Calculated properties

Compound & System & Method & Remark & E$_{a}$ along the proposed path (from the adsorbed reactant) [eV] \\
\hline
the reaction Al(CH3)Cl* → Al(CH3)* + Cl* on Al/Ni-terminated NiAl(110) & - & r2SCAN+rVV10//rev-vdW-DF2 & the same calculation in rev-vdW-DF2 missed its lab check; no saddle was found on the path & 0.34 \\
reaction Mo((CH3)3CN)2(N(CH3)2)2* → Mo((CH3)3CN)2(N(CH3)2)* + N(CH3)2* on Mo(110) precovered with 1.1 (CH3)3CN per nm² & surface cell area 1.75 nm² & rev-vdW-DF2 & this method missed its lab check on clean surfaces' barriers; an adsorbed state may be short-lived; the barrier may be far too high, as the top wasn't joined to the reactant; no saddle, as the path falls straight to the products & 0.40 \\
SiBrI* → SiBr* + I* on the Si-terminated C54-TiSi$_{2}$(111) surface & - & rev-vdW-DF2 & this method missed its lab check; no saddle, as the path falls straight to the products & 0.32 \\
surface reaction MoCl$_{3}$_ads → MoCl$_{2}$_ads + Cl_ads on tetragonal MoSi$_{2}$(110) terminated by both Mo and Si atoms & - & r2SCAN+rVV10//rev-vdW-DF2 & the same calculation in rev-vdW-DF2 missed its lab check; no saddle, and the path may rise further & 0.05 \\
the reaction SiHI3* → SiHI2* + I* on Si-terminated MnP-type RhSi(011) (axes b < a < c) & - & RPBE//rev-vdW-DF2 & no saddle was found on the path; the reactant is unbound in this method, so this means little; the top lies below the separated reactants or products & -0.24 \\
decomposition of adsorbed Ir(PF$_{3}$)$_{3}$ to adsorbed Ir(PF$_{3}$)$_{2}$ and adsorbed PF$_{3}$ on the Ir(111) surface & - & rev-vdW-DF2 & this method missed its lab check; no saddle, as the path falls straight to the products & 0.12 \\
the reaction SiBr3* → SiBr2* + Br* on Si-terminated ZrSi2(021) (axes c < a < b) & - & rev-vdW-DF2 & this method missed its lab check; no saddle was found on the path & 0.20 \\
the reaction RuO(CH2CHCHCH2)* → RuO* + CH2CHCHCH2* on Ru(10-15) & - & r2SCAN+rVV10//rev-vdW-DF2 & the same calculation in rev-vdW-DF2 missed its lab check; a bond is so stretched that an adsorbate may be little more than its pieces; the path may not begin at the reactant's pose; no saddle, as the path falls straight to the products & 0.25 \\